Task: estimate the transition-state theory on r2SCAN+rVV10 result for the etch step (*Si)2(*SiCl)Si• + CHF3(g) → (*Si)2(*SiCl)SiF + CHF2(g) (the dangling bond taking F from CHF3) on Cl-terminated Si(100)-(2×1) (one Cl per dimer atom) (1.18 nm² cell) (remark: this method missed its lab check on barriers; semilocal DFT tends to lower or remove radicals' barriers).
Answer: common logarithm of the rate in s⁻¹ per empty site for crossing the barrier from the gas at 1 Torr and 25 °C -9.5, common logarithm of the rate in s⁻¹ per empty site for crossing the barrier from the gas at 1 Torr and 250 °C -4.2, common logarithm of the rate in s⁻¹ per empty site for crossing the barrier from the gas at 1 Torr and 600 °C -1.1, log10 k (k in s⁻¹, reaction from the adsorbed state, 25 °C) -1.9 and log10 k (k in s⁻¹, reaction from the adsorbed state, 250 °C) 4.3

Q: What does transition-state theory on ωB97M-V//r2SCAN+rVV10 give for the ligand transfer F* + SiCl4 → Cl* + SiFCl3, which hands Cl to a top La atom (originally bonded to 9 F) on LaF3(0001) surface (1.33 nm² cell) (remark: r2SCAN+rVV10 missed its lab check on barriers; other bonds change too)?
A: The log10 of the pseudo-first-order rate constant in s⁻¹ per free site, from the gas at 1 Torr and 150 °C is 4.0, the log10 of the pseudo-first-order rate constant in s⁻¹ per free site, from the gas at 1 Torr and 250 °C is 3.5, the log10 of the pseudo-first-order rate constant in s⁻¹ per free site, from the gas at 1 Torr and 350 °C is 3.2, the log10 of the surface reaction rate constant in s⁻¹ at 150 °C, from the adsorbed state is 8.2, the log10 of the surface reaction rate constant in s⁻¹ at 250 °C, from the adsorbed state is 9.1 and the log10 of the surface reaction rate constant in s⁻¹ at 350 °C, from the adsorbed state is 9.7.

Task: estimate the transition-state theory on ωB97M-V//r2SCAN+rVV10 result for the ligand transfer F* + SiHCl(CH3)2 → H* + SiFCl(CH3)2, which hands H to a top Zn atom (originally bonded to 4 F and 1 O) on surface-fluorinated wurtzite ZnO(10-10), θ(F) = 11.9 nm⁻² (1.34 nm² cell) (remark: r2SCAN+rVV10 missed its lab check on barriers; other bonds change too; the surface is metastable, as it has a lower form).
Answer: log10 of the pseudo-first-order rate constant in s⁻¹ per free site, from the gas at 1 Torr and 150 °C -0.8, log10 of the pseudo-first-order rate constant in s⁻¹ per free site, from the gas at 1 Torr and 250 °C -0.6, log10 of the pseudo-first-order rate constant in s⁻¹ per free site, from the gas at 1 Torr and 350 °C -0.4, log10 of the surface reaction rate constant in s⁻¹ at 150 °C, from the adsorbed state 5.1, log10 of the surface reaction rate constant in s⁻¹ at 250 °C, from the adsorbed state 6.5 and log10 of the surface reaction rate constant in s⁻¹ at 350 °C, from the adsorbed state 7.4

Task: estimate the transition-state theory on RPBE//r2SCAN+rVV10 result for the reaction N-H* + ZnEt2 → N-ZnEt* + C2H6 (first ligand exchange) on (0001) surface of β-Si3N4 covered by 6.0 NH2 and 6.0 NH per nm² (1.50 nm² cell) (remark: r2SCAN+rVV10 missed its lab check on barriers).
Answer: lg(r/s⁻¹) per free surface site, gas → TS, 1 Torr, 100 °C -21.5, lg(r/s⁻¹) per free surface site, gas → TS, 1 Torr, 200 °C -16.9, lg(r/s⁻¹) per free surface site, gas → TS, 1 Torr, 300 °C -13.9 and lg(r/s⁻¹) per free surface site, gas → TS, 1 Torr, 400 °C -11.7

Task: estimate the transition-state theory on rev-vdW-DF2//r2SCAN+rVV10 result for the reaction AsH3(g) → AsH2* + H* (dissociative adsorption) at two bonded surface atoms (bare Ge and bare Ge) on H-covered Ge(110) surface, apart from the reacting sites (1.36 nm² cell) (remark: r2SCAN+rVV10 missed its lab check on barriers).
Answer: lg(r/s⁻¹) per free surface site, gas → TS, 1 Torr, 300 °C 0.2, lg(r/s⁻¹) per free surface site, gas → TS, 1 Torr, 400 °C 0.6, lg(r/s⁻¹) per free surface site, gas → TS, 1 Torr, 500 °C 0.8, log10 of the surface reaction rate constant in s⁻¹, starting from the adsorbed state, at 300 °C 7.1, log10 of the surface reaction rate constant in s⁻¹, starting from the adsorbed state, at 400 °C 7.9 and log10 of the surface reaction rate constant in s⁻¹, starting from the adsorbed state, at 500 °C 8.5

Task: estimate the transition-state theory on r2SCAN+rVV10 result for the etch step (*O)2Si(OH)2 + HCl(g) → (*O)SiCl(OH)2 + *OH (HCl breaking the Si-O back bond) on OH-terminated α-quartz SiO2(0001) (9.7 geminal silanols/nm²) (1.44 nm² cell) (remark: this method missed its lab check on barriers).
Answer: log10 of the pseudo-first-order rate constant in s⁻¹ per free site, from the gas at 1 Torr and 25 °C -24.0, log10 of the pseudo-first-order rate constant in s⁻¹ per free site, from the gas at 1 Torr and 250 °C -12.8, log10 of the pseudo-first-order rate constant in s⁻¹ per free site, from the gas at 1 Torr and 600 °C -6.7, log10 of the surface reaction rate constant in s⁻¹ at 25 °C, from the adsorbed state -18.8, log10 of the surface reaction rate constant in s⁻¹ at 250 °C, from the adsorbed state -5.9 and log10 of the surface reaction rate constant in s⁻¹ at 600 °C, from the adsorbed state 1.0

Q: What does transition-state theory on ωB97M-V//r2SCAN+rVV10 with a CCSD(T) cluster correction give for the reaction SnCl4(g) + H* → SnCl3* + HCl(g) (exchange with a surface group; the two bonds swap partners) at a surface Ge atom next to Si on Si(001)-2x1:H (2.36 nm² cell) (remark: not checked against measurements; a lower path may exist)?
A: The lg(r/s⁻¹) per free surface site, gas → TS, 1 Torr, 400 °C is -6.5, the lg(r/s⁻¹) per free surface site, gas → TS, 1 Torr, 600 °C is -4.4, the lg(r/s⁻¹) per free surface site, gas → TS, 1 Torr, 800 °C is -3.1, the lg(r/s⁻¹) per free surface site, gas → TS, 1 Torr, 1000 °C is -2.2, the log10 of the surface reaction rate constant in s⁻¹, starting from the adsorbed state, at 400 °C is 1.6 and the log10 of the surface reaction rate constant in s⁻¹, starting from the adsorbed state, at 600 °C is 4.3.

Task: estimate the transition-state theory on rev-vdW-DF2//r2SCAN+rVV10 result for the reaction H2O → OH* + H* (dissociative adsorption) on Ru(0001) clean surface (1.01 nm² cell) (remark: r2SCAN+rVV10 missed its lab check on barriers).
Answer: lg(r/s⁻¹) per free surface site, gas → TS, 1 Torr, 100 °C 1.6, lg(r/s⁻¹) per free surface site, gas → TS, 1 Torr, 200 °C 1.8, lg(r/s⁻¹) per free surface site, gas → TS, 1 Torr, 300 °C 2.0, lg(r/s⁻¹) per free surface site, gas → TS, 1 Torr, 400 °C 2.1, log10 of the surface reaction rate constant in s⁻¹, starting from the adsorbed state, at 100 °C 4.3 and log10 of the surface reaction rate constant in s⁻¹, starting from the adsorbed state, at 200 °C 6.0

Task: estimate the transition-state theory on rev-vdW-DF2//r2SCAN+rVV10 result for the reaction Ge2H6(g) → GeH3* + GeH3* (dissociative adsorption) at the two atoms of one dimer (bare Si and bare Si) on otherwise hydrogen-terminated silicon (001)-(2×1) with one arsenic atom just below the adsorption site (2.36 nm² cell) (remark: r2SCAN+rVV10 missed its lab check on barriers).
Answer: lg(r/s⁻¹) per free surface site, gas → TS, 1 Torr, 400 °C -0.2, lg(r/s⁻¹) per free surface site, gas → TS, 1 Torr, 600 °C 0.4, lg(r/s⁻¹) per free surface site, gas → TS, 1 Torr, 800 °C 0.8, lg(r/s⁻¹) per free surface site, gas → TS, 1 Torr, 1000 °C 1.1, log10 of the surface reaction rate constant in s⁻¹, starting from the adsorbed state, at 400 °C 7.8 and log10 of the surface reaction rate constant in s⁻¹, starting from the adsorbed state, at 600 °C 8.9

Q: What does transition-state theory on r2SCAN+rVV10 give for the reaction CH3Cl(g) → CH3* + Cl* (dissociative adsorption; CH3 goes to the C atom and Cl to the Si atom) at an atom of a step's edge and a top atom bonded to it (bare C and bare Si) on otherwise hydrogen-covered (0001) face of 4H-SiC with bilayer steps (2.62 nm² cell) (remark: this method missed its lab check on barriers)?
A: The lg(r/s⁻¹) per free surface site, gas → TS, 1 Torr, 1100 °C is 3.8, the lg(r/s⁻¹) per free surface site, gas → TS, 1 Torr, 1350 °C is 3.9, the lg(r/s⁻¹) per free surface site, gas → TS, 1 Torr, 1600 °C is 4.0, the log10 of the surface reaction rate constant in s⁻¹, starting from the adsorbed state, at 1100 °C is 11.4, the log10 of the surface reaction rate constant in s⁻¹, starting from the adsorbed state, at 1350 °C is 11.8 and the log10 of the surface reaction rate constant in s⁻¹, starting from the adsorbed state, at 1600 °C is 12.1.

Task: estimate the transition-state theory on HSE06-D3(BJ)//r2SCAN+rVV10 result for the reaction SiH4(g) → SiH3* + H* (dissociative adsorption; SiH3 goes to the P atom and H to the Si atom) at the two atoms of one dimer (bare Si and bare P) on unpassivated, adsorbate-free Si(001) surface, 2×1 (2.36 nm² cell) (remark: r2SCAN+rVV10 missed its lab check on barriers; its electronic state is in doubt).
Answer: lg(r/s⁻¹) per free surface site, gas → TS, 1 Torr, 400 °C 1.8, lg(r/s⁻¹) per free surface site, gas → TS, 1 Torr, 600 °C 2.1, lg(r/s⁻¹) per free surface site, gas → TS, 1 Torr, 800 °C 2.4 and lg(r/s⁻¹) per free surface site, gas → TS, 1 Torr, 1000 °C 2.6

Task: estimate the transition-state theory on RPBE//r2SCAN+rVV10 result for the etch step *Hf + *OH + HBr(g) → *Hf-Br + H2O(g) (HBr turning OH into H2O) on aminated (001) monoclinic HfO2 covered by 3.8 bridging NH2 and 3.8 bridging OH per square nanometre (1.06 nm² cell) (remark: not checked against measurements; a lower path may exist; the products lie above the transition state; the surface is metastable, as it has a lower form).
Answer: log10 of the pseudo-first-order rate constant in s⁻¹ per free site, from the gas at 1 Torr and 25 °C -3.6, log10 of the pseudo-first-order rate constant in s⁻¹ per free site, from the gas at 1 Torr and 250 °C -1.0 and log10 of the pseudo-first-order rate constant in s⁻¹ per free site, from the gas at 1 Torr and 600 °C 0.4

Q: What does transition-state theory on HSE06-D3(BJ)//r2SCAN+rVV10 give for the reaction HfCl4 → HfCl3* + Cl* (dissociative adsorption) on monolayer h-BN (1.35 nm² cell) (remark: r2SCAN+rVV10 missed its lab check on barriers; the saddle may be that of another motion)?
A: The log_10 r for barrier crossing from the gas phase (r in s⁻¹ per unoccupied site, p = 1 Torr, T = 100 °C) is -30.8, the log_10 r for barrier crossing from the gas phase (r in s⁻¹ per unoccupied site, p = 1 Torr, T = 200 °C) is -24.3, the log_10 r for barrier crossing from the gas phase (r in s⁻¹ per unoccupied site, p = 1 Torr, T = 300 °C) is -20.0, the log_10 r for barrier crossing from the gas phase (r in s⁻¹ per unoccupied site, p = 1 Torr, T = 400 °C) is -17.0, the base-10 logarithm of the forward reaction rate constant (s⁻¹) from the adsorbed complex at 100 °C is -25.5 and the base-10 logarithm of the forward reaction rate constant (s⁻¹) from the adsorbed complex at 200 °C is -17.8.

Task: estimate the transition-state theory on RPBE//r2SCAN+rVV10 result for the reaction O-Zr(C5H5)(NMe2)2* + O3 → O-Zr(NMe2)2(C5H5O3)* (oxidant's insertion; following O-H* + ZrCp(NMe2)3 → O-Zr(C5H5)(NMe2)2* + HNMe2; the grafted Zr is bonded to two O of the surface) on hydroxylated monoclinic ZrO2(-111) with 4.5 bridging OH/nm² (1.33 nm² cell) (remark: not checked against measurements; a higher saddle may lie on the way; one determinant describes ozone poorly).
Answer: lg(r/s⁻¹) per free surface site, gas → TS, 1 Torr, 200 °C -3.7, lg(r/s⁻¹) per free surface site, gas → TS, 1 Torr, 300 °C -2.7 and lg(r/s⁻¹) per free surface site, gas → TS, 1 Torr, 400 °C -2.0

Q: What does transition-state theory on rev-vdW-DF2//r2SCAN+rVV10 give for the ligand transfer F* + SiCl4 → Cl* + SiFCl3, which hands Cl to a top Ca atom (originally bonded to 7 F) on CaF2(111) surface (1.52 nm² cell) (remark: r2SCAN+rVV10 missed its lab check on barriers; this method's largest rise lies between other states)?
A: The log10 of the pseudo-first-order rate constant in s⁻¹ per free site, from the gas at 1 Torr and 150 °C is -1.2, the log10 of the pseudo-first-order rate constant in s⁻¹ per free site, from the gas at 1 Torr and 250 °C is -0.8, the log10 of the pseudo-first-order rate constant in s⁻¹ per free site, from the gas at 1 Torr and 350 °C is -0.4, the log10 of the surface reaction rate constant in s⁻¹ at 150 °C, from the adsorbed state is 7.8, the log10 of the surface reaction rate constant in s⁻¹ at 250 °C, from the adsorbed state is 8.7 and the log10 of the surface reaction rate constant in s⁻¹ at 350 °C, from the adsorbed state is 9.3.